LuAc2SbO7 [Imma] was studied in r2SCAN meta-GGA, where its number of electrons in occupied 5f states per Ac atom equals 0.4, its actinium 5f band centre (filled states only, valence band top at zero) equals -2.04 eV, its number of electrons in occupied 5s states per Sb atom equals 0.7, its antimony 5s band centre (filled states only, valence band top at zero) equals -7.98 eV, its number of electrons in occupied 5p states per Sb atom equals 1.1 and its antimony 5p band centre (filled states only, valence band top at zero) equals -4.59 eV.